Computed values

Formula	Space group	System	Functional	Remark	Result	lab value
MnFeSSe	-	2D form, -1.2% uniaxial strain in its plane, at right angles to a shortest lattice vector	PBEsol	doubtful	resulting in-plane strain in the transverse direction 0.207 %	-
tetragonal ordered Mg0.5Zn0.5O	P4/mmm	+3% biaxial strain in the (001) plane	vdW-DF-cx	-	volume 10.1 Å³/atom	-
ZB gallium arsenide	-	+6.75% shear strain between [110] and [001]	PBE0@PBE	-	calculated direct band gap 1.078 eV	unstrained GaAs (cubic, F-43m): band gap 1.4 eV (298 K)
trigonal Co6Pd	P-3m1	-	PBEsol	-	magnetic moment per atom 1.42 μB/atom	-
trigonal Al3P2As	P3m1	+1% uniaxial strain along [0001]	LDA (VWN)	-	calculated direct band gap 1.706 eV	-
tetragonal ZnGeSi2N4	I-4	at 1.5 GPa	PBEsol	-	density of states N(E) averaged over approximately E_F ± 0.2 eV 0.087 states/eV per atom	-
tetragonal magnesium acetylide	I4/mmm	-	PBEsol	-	calculated direct band gap 3.318 eV	-
Ga3InO6	Cm	-	GFN1-xTB (tight binding)	-	volume 11.9 Å³/atom	-
rhombohedral InGaSe2Te	R3m	-	PBE+D3(BJ)	-	a 3.966 Å; c lattice constant 26.93 Å; density 6.381 g/cm^3; average nearest-neighbor distance ⟨d_NN⟩ 2.721 Å; shortest In–neighbor distance in the first coordination shell 2.683 Å; maximum distance from In to its first-shell neighbors 2.905 Å	-
rhombohedral ScInO3	R32	at 8 GPa	HSEsol	-	calculated direct band gap 4.899 eV	-
monoclinic ordered Mg0.25Hg0.5Zn0.25Se	C2	-	PBE	doubtful: it includes the strain energy of another functional's geometry	formation energy per atom -0.59 eV per atom	-
orthorhombic WMo2	Fmmm	-1% uniaxial strain along [001]	EAM (force field)	-	volume 15.7 Å³/atom	-